Q: What does r2SCAN meta-GGA give for Zr2Au2In [P42/mnm]?
A: The mass density is 11.29 g/cc, the average nearest-neighbor distance is 2.825 Å, the unit cell dimension a is 7.577 Å, the c-axis lattice parameter is 7.085 Å and the Zr–neighbour distance averaged over the 14 closest atoms is 3.202 Å.

Q: What does HSE06 hybrid DFT give for Cs2BaCd2Se4 (010) [C2/m] (6.7 Å thick)?
A: The surface energy σ is 0.45 J m⁻².

Task: estimate the HSE06 hybrid DFT result for a (10-10) film of La3RhNi2Sn3 (about 13 Å thick (on the ordered crystal's own axes)).
Answer: DOS near EF (about ±0.2 eV) 0.356 states/eV per atom

Q: What does SCAN+rVV10 give for Mg3S2Se (010) [Cc] (12.2 Å thick)?
A: The electron affinity (EA) is 2.97 eV.

Q: What does BLYP give for W2Pt4Ni3 (100) [C2/m] (8.1 Å thick) (remark: doubtful: it includes the strain energy of another functional's geometry)?
A: The surface energy σ is 2.05 J m⁻².

Q: What does GGA-PBEsol give for BaAg3Sn (100) [I4mm] (9.9 Å thick)?
A: The computed band gap Eg is 0.00 eV.

Q: What does r2SCAN meta-GGA give for Rh2Co3Ru [P-1]?
A: The DOS near EF (about ±0.4 eV) is 1.096 states/eV per atom, the degree of spin polarisation around EF is -33.18 % and the highest spin moment of any atom is 2.089 μB.

Q: What does GGA-PBEsol give for a neutral B_i center in Ba2La4Sb3O2 [I4/mmm] (33 atoms per supercell, pure elements as reference)?
A: The defect formation enthalpy ΔHf is 1.80 eV.

Task: estimate the TM result for the (001) surface of AuAg3 [Cmcm] (4.7 Å film).
Answer: DOS near EF (about ±0.2 eV) 0.283 states/eV per atom

Task: estimate the r2SCAN meta-GGA result for a Sc_Ti center (12-fold site) in Ti5Co2 [P-1] (1 in every 20 substituted).
Answer: unit cell dimension a 5.705 Å, cell parameter along the b axis 5.596 Å, c-axis lattice parameter 7.323 Å, mean distance between the dopant and its 12 nearest neighbours 2.810 Å and volume change per atom -0.157 %

Task: estimate the HISS result for MgMn2SnO6 [R3] (remark: doubtful).
Answer: computed largest energy gap near the Fermi level 1.745 eV

Q: What does PET-OMat-S+D3(BJ) (machine-learned potential) give for Bi2In2Ga2Se9 [C2/m]?
A: The cell volume per atom is 24.9 Å³ per atom.